DFT results

When In$_\text{Si}$-Fe$_\text{i}$ in c-silicon (charge +1, spin 2, about Cs symmetry, nucleus: Si with 3 Si at 2.34 to 2.38 Å, 1 Fe at 2.41 Å and 1 In at 2.65 Å, 2.41 Å from the atom with the most spin, mean of 2 alike) is calculated with DFT-HSE06 (remark: the isotropic part lacks core polarization), the isotropic ²⁹Si hyperfine coupling a is -3.11 MHz and the axial ²⁹Si hyperfine coupling b (A∥ = a + 2b) is -3.45 MHz. We ran PBEsol on HSE06 geometries on B$_\text{Si}$-Vac$_\text{C}$ in 4H-silicon carbide (4H polytype, charge 0, spin 1/2, on the hexagonal site of C and the quasi-cubic site of Si, about Cs symmetry, nucleus: Si with 4 C at 1.88 Å, 3.04 Å from the atom with the most spin) (remark: the isotropic part lacks core polarization) and found that its isotropic ²⁹Si hyperfine coupling a is -22.1 MHz and its axial ²⁹Si hyperfine coupling b (A∥ = a + 2b) is -1.93 MHz.